Computed values

an intermediate of the gas-phase ligand exchange Ni(EtCp)2 + AlCl3 → Ni(EtCp)Cl + Al(EtCp)Cl2, triplet, with both the old and the new bonds by ωB97X-D3(BJ) -> entropy at 298 K and 1 bar relative to the separated reactants -178.4 J/(mol K), total Hirshfeld charge on the first reactant's atoms 0.24 e, net spin population on the first reactant's atoms 1.93
a shorted capacitor of wurtzite AlN (0001) between Pt(111) electrodes, 8 cation planes thick, fcc Pt strained to fit the film, abrupt single-domain model, with 1/3 N added for each outermost cation at its top interface by r2SCAN+rVV10 (remark: not checked against measurements; an electrode reconstructed) -> difference between the polarities in the two interfaces' mean electron barrier (polarized up minus down) 0.19 eV, energy difference between the polarities (polarized up minus down) -0.09 J/m², voltage on the top electrode that makes both polarities equally stable (to first order) 0.03 V
MoC (space group P-6m2, no. 187), Ga diffusing by the vacancy mechanism, C-substitutional, in a pair with V_C, rich limits at Δμi = 0 or zero vacancy formation energy, whichever is reached first, without other compounds by PBEsol on r2SCAN geometries (remark: the same calculation in r2SCAN missed its lab check; diffusion in real samples may be far faster) -> activation energy of diffusion with equilibrium vacancies (Mo-rich) 3.58 eV, activation energy of diffusion with equilibrium vacancies (C-rich) 4.03 eV
LiNbO3 (space group R3c), LiNbO3-type structure, in biaxial tension in (11-20), equal strains in the plane, free along its normal by DFT (r2SCAN) (remark: past the first instability in r2SCAN) -> mean in-plane true stress (at 16% biaxial strain) 11.0 GPa
monoclinic HfO2 (space group P2_1/c, no. 14), (Ta_Hf–S_O) defect complex, charge 0, spin 1/2, on the O site with 3 Hf at a mean 2.08 Å, about C1 symmetry, nucleus: Hf with 7 O at 2.04 to 2.24 Å, 3.35 Å from the atom with the most spin by hybrid DFT (HSE06) (remark: hardly checked against measurements for such a metal; the isotropic part lacks core polarization) -> isotropic ¹⁷⁷Hf hyperfine coupling a 18.3 MHz, axial ¹⁷⁷Hf hyperfine coupling b (A∥ = a + 2b) -0.41 MHz
bare Cu(111), C atom (bonded to 2 H, C and Ru) of intact adsorbed RuCpEt(CO)2, coverage 1.14 per nm² by RPBE ΔSCF on r2SCAN+rVV10 geometries (remark: its lab check passed, but had no case like this) -> core-level C 1s binding energy (from the Fermi level, calibrated to one measured line) 284.13 eV
adsorbed PFO on Co(0001) by rev-vdW-DF2 -> net Bader charge on the adsorbate -0.43 e, work function change on adsorption (one adsorbate per 0.85 nm²) 0.43 eV, highest harmonic wavenumber of the adsorbate 976 cm-1
cubic Y2O3 (space group Ia-3, no. 206), (Zr_Y–Hf_Y) defect complex, charge +1, spin 1/2, on the Y site with 6 O at a mean 2.28 Å and the Y site with 6 O at a mean 2.28 Å, about C1 symmetry, nucleus: Y with 6 O at 2.23 to 2.44 Å, 3.82 Å from the atom with the most spin by hybrid DFT (HSE06) (remark: hardly checked against measurements for such a metal; the isotropic part lacks core polarization) -> principal ⁸⁹Y hyperfine value (smallest in size) -16.7 MHz, principal ⁸⁹Y hyperfine value (middle in size) -18.0 MHz, principal ⁸⁹Y hyperfine value (largest in size) -25.2 MHz
adsorbed CH3Cl on Rh(100) by detailed balance with unit sticking on r2SCAN+rVV10//rev-vdW-DF2 (remark: the same calculation in rev-vdW-DF2 missed its lab check on binding energies) -> log10 of the desorption rate constant in s⁻¹ (200 °C) 7.0, log10 of the desorption rate constant in s⁻¹ (300 °C) 8.3, log10 of the desorption rate constant in s⁻¹ (400 °C) 9.2
ZrC (space group Fm-3m, no. 225), Si diffusing by the vacancy mechanism, C-substitutional, in a pair with V_C, rich limits at Δμi = 0 or zero vacancy formation energy, whichever is reached first, without other compounds by DFT (r2SCAN) (remark: this method missed its lab check; diffusion in real samples may be far faster) -> activation energy of diffusion with equilibrium vacancies (Zr-rich) 2.53 eV, activation energy of diffusion with equilibrium vacancies (C-rich) 3.67 eV
4H-SiC (space group P6_3mc, no. 186), (P_C–N_C) defect complex, ground-state configuration in each charge state by hybrid DFT (HSE06) (remark: the pair may not be bound; not checked against measurements) -> lowest principal value of the elastic dipole (positive if it expands the crystal) (charge +2, Fermi level at the valence band top) 6.6 eV, middle principal value of the elastic dipole (positive if it expands the crystal) (charge +2, Fermi level at the valence band top) 16.1 eV, highest principal value of the elastic dipole (positive if it expands the crystal) (charge +2, Fermi level at the valence band top) 16.1 eV
Ca adatom on free-standing 1H-WSe2 monolayer with a WSe_6 vacancy, one W removed with all six nearest Se, adsorbed state, 74-atom supercell of the sheet by r2SCAN+rVV10 -> highest filled level relative to the vacuum (on the atom's side) -5.05 eV, lowest empty level relative to the vacuum (on the atom's side) -4.78 eV
sapphire (Al2O3), (La_Al–C_Al) defect complex, charge 0, spin 1/2, about C1 symmetry, nucleus: La with 10 O at 2.11 to 2.97 Å, part of the defect, 3.17 Å from the atom with the most spin by r2SCAN on HSE06 geometries (remark: the isotropic part lacks core polarization) -> isotropic ¹³⁹La hyperfine coupling a 2.87 MHz, axial ¹³⁹La hyperfine coupling b (A∥ = a + 2b) 1.50 MHz
Mg in place of Ti at the (113) twin boundary in C54-phase TiSi2, 2.79 solutes/nm², a < b < c setting by PBEsol + Landauer transport (remark: the same calculation in r2SCAN missed its lab check on pure metals' clean boundaries; the solute changed the boundary's structure; may not be converged) -> specific resistance added to the clean boundary's 0.57 fΩ m², specific resistance 2.22 fΩ m², mean electron reflection probability 57.2 %, Landauer conductance per area 0.2570 ×10¹⁵ S/m²
hafnon (HfSiO4), (Va_Hf–F_O) defect complex, charge -3, atom: O with 1 Si at 1.58 Å and 1 Hf at 2.05 Å, 2.2 Å from the defect by DFT (r2SCAN) -> Bader charge of O (ground state) -1.44 e, change in the Bader charge of O (from the perfect crystal) 0.04 e
zinc-blende GaP, (N_P–Mg_Ga) defect complex, charge -1, C3v symmetry, local vibrational mode: the 3rd highest of 3, in a phonon gap by DFT (r2SCAN) -> share of the mode's kinetic energy (on the defect's Mg) 0.27, share of the mode's kinetic energy (on a Ga 2.01 Å from the defect's N, the highest in share of 3 such) 0.07, share of the mode's kinetic energy (on a Ga 2.01 Å from the defect's N, the 2nd highest in share of 3 such) 0.07, share of the mode's kinetic energy (on a Ga 2.01 Å from the defect's N, the 3rd highest in share of 3 such) 0.07, share of the mode's kinetic energy (on a P 2.53 Å from the defect's Mg, the highest in share of 3 such) 0.05, share of the mode's kinetic energy (on a P 2.53 Å from the defect's Mg, the 2nd highest in share of 3 such) 0.05